Calculated properties

1. ordered HgAs0.75P1.25 in P1: DFT-HSE06 density ρ 6.624 g/cm3, nearest-neighbor distance averaged over all atoms 2.349 Å, length of lattice vector a 5.315 Å, cell length b 5.551 Å, unit cell dimension c 10.04 Å, mean bond length between the Hg site and its 4 nearest neighbours 2.615 Å
2. barium nickel oxide Ba3Ni2O6 in I4/mmm, -1.6% biaxial strain in the (100) plane: MACE-MPA-0 (machine-learned potential) energy difference ΔE with respect to the unstrained lattice 3.638 meV atom⁻¹, average of the two in-plane principal stresses (tension taken as positive) -2.324 GPa
3. Sc-Rh-Ni-Sn compound ScRhNiSn in F-43m: DFT-r2SCAN heat of formation -0.70 eV/atom
4. Al5N2PAs2 in R3m, R3m order with 40% unlike pairs: SCAN+rVV10 calculated Eg 0.00 eV